Computed values

YNbPt2Sn2 (Pmn21, No. 31) by DFT-r2SCAN => energy offset between the first and second valence bands 0.10 eV
YSc3Hf2N6 (C2/m, No. 12) by DFT-r2SCAN => shortest Sc–N bond length 2.21 Å, shortest Hf–N bond length 2.24 Å, shortest Y–N bond length 2.35 Å
Mg2RhIn3 (P63/mmc, No. 194) by DFT-r2SCAN => intraband plasma frequency 5.20 eV, rms band velocity at the Fermi level 7.53 ×10⁵ m/s, λ × ρ0 14.6 ×10⁻¹⁶ Ω m², plasma frequency along the direction where it is lowest 4.85 eV, largest principal plasma frequency 5.37 eV, ρ0λ along the best axis 14.0 ×10⁻¹⁶ Ω m²
Cs2Ce2PuS6 (C2/m, No. 12) by r2SCAN+rVV10 => mean Cs Bader volume 38.3 Å³, mean Ce Bader volume 19.6 Å³, mean Pu Bader volume 20.5 Å³, mean S Bader volume 34.0 Å³
ZrZnIn (C2/m, No. 12) by DFT-r2SCAN => reflectance at 450 nm 44 %, reflectance at 550 nm 45 %, reflectance at 633 nm 48 %, reflectance at 650 nm 49 %
Li4VN3 (Ibca) by DFT-HSE06 => calculated smallest valence-to-conduction band separation at the same k-point 3.15 eV, calculated band gap with SOC 3.06 eV
Zr2GaC (R3m, No. 160) by DFT-r2SCAN => principal component of the electric field gradient at the gallium site -17.2 ×10²¹ V/m², asymmetry parameter of the electric field gradient at Ga 0.00, absolute value of the nuclear quadrupole coupling constant of gallium 71.0 MHz, Ga NQR frequency ν_NQR (highest line) 35.5 MHz, principal component of the electric field gradient at the carbon site 0.32 ×10²¹ V/m², asymmetry parameter of the electric field gradient at C 0.00
Ce2Fe17H3 (R-3m, No. 166) by DFT-r2SCAN => m(Ce) -0.94 Bohr magnetons